First-principles data

[r²SCAN-D4//PBE0-D3(BJ)] the gas-phase reaction MoCp(allyl)(CO)2 → Mo(allyl)(CO)2 + Cp (remark: not checked against measurements; a ground state's spin is unsure): enthalpy of bond dissociation at 298 K = 451.2 kJ/mol
[ωB97M-V//PBE0-D3(BJ)] gas-phase reaction BPhCl2 → BCl2 + Ph (remark: not checked against measurements): enthalpy of bond dissociation at 298 K = 506.7 kJ/mol, reaction Gibbs energy, Δ_rG, at T = 298 K and p = 1 bar = 450 kJ/mol, reaction Gibbs energy, Δ_rG, at T = 500 K and p = 1 bar = 411 kJ/mol, reaction Gibbs energy, Δ_rG, at T = 700 K and p = 1 bar = 372 kJ/mol
[ωB97M(2)//PBE0-D3(BJ)] the gas-phase reaction ZrCp2H2 → ZrCp2H + H (remark: not checked against measurements): enthalpy of bond dissociation at 298 K = 289.6 kJ/mol
[ωB97M(2)//PBE0-D3(BJ)] gas-phase reaction IrCp(CO)(PMe3) → IrCp(CO) + PMe3 (remark: not checked against measurements; a ground state's spin is unsure): enthalpy of bond dissociation at 298 K = 323.1 kJ/mol
[CCSD(T)//PBE0-D3(BJ)] gas-phase reaction TaF5(py) → TaF5 + pyridine, py: pyridine (remark: not checked against measurements): enthalpy of bond dissociation at 298 K = 144.6 kJ/mol
[CCSD(T)//PBE0-D3(BJ)] gas-phase reaction InEt2 → InEt + Et (remark: not checked against measurements): enthalpy of bond dissociation at 298 K = 85.5 kJ/mol
[r²SCAN-D4//PBE0-D3(BJ)] the gas-phase reaction Ni(MeCp)2 → Ni(MeCp) + MeCp (remark: not checked against measurements): enthalpy of bond dissociation at 298 K = 368.6 kJ/mol
[r²SCAN-D4//PBE0-D3(BJ)] gas-phase reaction Ga(NMe2)2 → Ga(NMe2) + NMe2 (remark: not checked against measurements): enthalpy of bond dissociation at 298 K = 104.1 kJ/mol